Computed values

1. unsupported ($\bar{1}$01) nanosheet comprising 8 cationic layers of m-Hf$_{0.5}$Zr$_{0.5}$O$_{2}$ (P21/c), Hf and Zr in alternate planes, with 1 × (O replaced by NH) on each face per 35 Å² cell: r2SCAN on r2SCAN+rVV10 geometries (remark: not checked against measurements) γ$_{surf}$ (mean of both faces, relative to the crystal and free NH3 and H2O at 0 K) 1.99 J/m2, relative energy ΔE with the bulk m-phase (P21/c) and isolated NH$_{3}$ and H$_{2}$O at 0 K as reference states 543.3 meV per cation, reaction energy relative to the bare film per O replaced by NH, with NH$_{3}$ consumed and H$_{2}$O released (negative if favorable) 1.006 eV
2. SiF$_{2}$ on (2×1) Si$_{0.5}$Ge$_{0.5}$(100) with the dimer dangling bonds saturated by hydrogen, one H per dimer atom, coverage 0.82 per nm², intact: rev-vdW-DF2//r2SCAN+rVV10 (remark: not checked against measurements; one random arrangement of the alloy; at best metastable, as a reacted form is lower in r2SCAN+rVV10) ΔE$_{ads}$ (negative means binding) -0.36 eV